Simulation summary

SrNa2O2 in No. 164, (11-20) facet, 11.2 Å thick film
functional: GGA-PBEsol
ionization energy: 3.60 eV

CuBaSbSe3 in No. 11, (010) facet, 6.2 Å thick film
functional: GGA-PBEsol
ionization energy: 4.17 eV

Sn2GeSi in I-42d, (110) surface, 6.4 Å film, hydrogen-capped
functional: HSE
ionization energy: 4.97 eV

Zr2HfS3Se3 in No. 8, ultrathin sheet, 2-layer
functional: TASK
remark: doubtful
ionization energy: 6.21 eV

PtSrBaO3 in No. 12, (100) facet, 6.5 Å thick film
functional: HSE
ionization energy: 2.96 eV

HfSSe in No. 8, ultrathin sheet, 2-layer
functional: DFT-LDA
ionization energy: 5.97 eV

ZnSnSSe, ultrathin sheet
functional: DFT-LDA
remark: doubtful
ionization energy: 5.88 eV

InCdPSe in No. 160, (11-20) facet, 10.5 Å thick film
functional: GGA-PBEsol
ionization energy: 5.44 eV

VCsSe2 in No. 15, (001) facet, 10.6 Å thick film
functional: r2SCAN+D3(BJ)-ATM
ionization energy: 3.97 eV

ordered AgCl0.5Br0.5 in No. 42, (100) facet, 5.6 Å thick film
functional: GGA-PBEsol
ionization energy: 5.92 eV

TeAsCl in No. 186, ultrathin sheet, 1-layer
functional: rVV10
remark: doubtful
ionization energy: 7.29 eV

CoFeTi2Sb2 in No. 122, (110) facet, 4.1 Å thick film
functional: r²SCAN
ionization energy: 4.09 eV